DFT results

According to PET-MAD-S 1.6+D3(BJ) (machine-learned potential), WMoS3Se [P3m1] has a min. optical phonon freq. at Γ (imag. as negative) of 31.01 cm^-1.
At the r²SCAN level, YBiO4 [I4_1/amd] shows a formation energy per atom of -2.02 eV per atom.
According to r²SCAN, Cd5S3Se2 [I-4m2] (+2% uniaxial strain along [001]) (remark: without LO-TO splitting) has an ω_max(Γ) of 284 cm^-1.
According to r²SCAN, Zn2CdAl2 [I4/mmm] has a formation energy per atom of 0.12 eV per atom.
According to r²SCAN, Nb5VMo2 [C2] ([100] axis strained uniaxially by -1.5%) has a min. optical phonon freq. at Γ (imag. as negative) of 151.2 cm^-1.
According to HSE06, ordered V2In0.5Ga0.5 [C2/m] has a min. optical phonon freq. at Γ (imag. as negative) of 132.0 cm^-1.
At the HSE06 level, Pd2CuAl3 [P-3m1] shows a N(E) within ~0.2 eV of EF of 0.170 states/eV per atom.
At the PET-OMAD-S+D3(BJ) (machine-learned potential) level, SiSSe [Ima2] (+2% biaxial strain in the (010) plane, other dimensions held) (remark: doubtful: it relaxed to a cell whose proportions differ from the given one's by over 8%; without LO-TO splitting) shows an ω_max(Γ) of 563 cm^-1.
At the r²SCAN level, BaSr2CaTe4 [P2/m] (+1% biaxial strain parallel to (100)) shows a V/N of 38.5 Å³/atom.
According to r2SCAN+rVV10, TeS2 [C2] (at p = 2 GPa) has a V/N of 24.4 Å³/atom.
At the r²SCAN level, Ti2Pt2NiCuAl2 [P-4m2] ([001] axis strained uniaxially by -2%) (remark: without LO-TO splitting) shows an ω_max(Γ) of 349 cm^-1.
According to PBEsol, NiCu3Al4 [P4/mmm] has a min. optical phonon freq. at Γ (imag. as negative) of 100.2 cm^-1.